1. BaCu4Ga2 [I4/mcm]: r²SCAN ε″ (interband, 3 eV) 12, ε″ (interband, 5 eV) 5.4
2. Ag<sub>3</sub>La<sub>2</sub>MgZn<sub>4</sub> [P-4m2, tetragonal]: r²SCAN ε″ (interband, 0.5 eV) 105, ε″ (interband, 0.75 eV) 47, ε″ (interband, 1 eV) 29, ε″ (interband, 1.25 eV) 20, ε″ (interband, 1.5 eV) 12, ε″ (interband, 2 eV) 13
3. Pt8Cu2Ga [C2/m]: r²SCAN ε″ (interband, 0.5 eV) 120, ε″ (interband, 0.75 eV) 79, ε″ (interband, 1 eV) 62, ε″ (interband, 1.25 eV) 52, ε″ (interband, 1.5 eV) 47, ε″ (interband, 2 eV) 29
4. BaN [C2/m, monoclinic]: r2SCAN+rVV10 ε″ (interband, 3 eV) 2.9, ε″ (interband, 5 eV) 2.2
5. B<sub>4</sub>Ir<sub>5</sub>Sr<sub>2</sub> [Fmmm, orthorhombic]: r²SCAN ε″ (interband, 0.5 eV) 21, ε″ (interband, 0.75 eV) 11, ε″ (interband, 1 eV) 15, ε″ (interband, 1.25 eV) 17, ε″ (interband, 1.5 eV) 18, ε″ (interband, 2 eV) 19
6. GaN<sub>2</sub>Sc<sub>4</sub>Si [P-6m2, hexagonal]: r²SCAN ε″ (interband, 0.5 eV) 25, ε″ (interband, 0.75 eV) 18, ε″ (interband, 1 eV) 22, ε″ (interband, 1.25 eV) 44, ε″ (interband, 1.5 eV) 20, ε″ (interband, 2 eV) 12
7. AgSrZn<sub>11</sub> [C2/m, monoclinic]: r²SCAN ε″ (interband, 3 eV) 11, ε″ (interband, 5 eV) 3.3
8. CaNiPaS<sub>4</sub> [P2<sub>1</sub>/m, monoclinic]: r²SCAN ε″ (interband, 3 eV) 4.1, ε″ (interband, 5 eV) 5.6
9. Pd2Si [Pnma]: r²SCAN ε″ (interband, 3 eV) 14, ε″ (interband, 5 eV) 7.2
10. monoclinic BaIrO<sub>3</sub> [C2/m, monoclinic]: r²SCAN ε″ (interband, 0.5 eV) 12, ε″ (interband, 0.75 eV) 16, ε″ (interband, 1 eV) 11, ε″ (interband, 1.25 eV) 7.8, ε″ (interband, 1.5 eV) 3.4, ε″ (interband, 2 eV) 0.96
11. B<sub>2</sub>CoFe<sub>4</sub>P [I4/mcm, tetragonal]: r²SCAN ε″ (interband, 3 eV) 13, ε″ (interband, 5 eV) 7.8
12. CsF<sub>7</sub>Pb<sub>2</sub> [Cmmm, orthorhombic]: r²SCAN ε″ (interband, 3 eV) 0.33, ε″ (interband, 5 eV) 1.9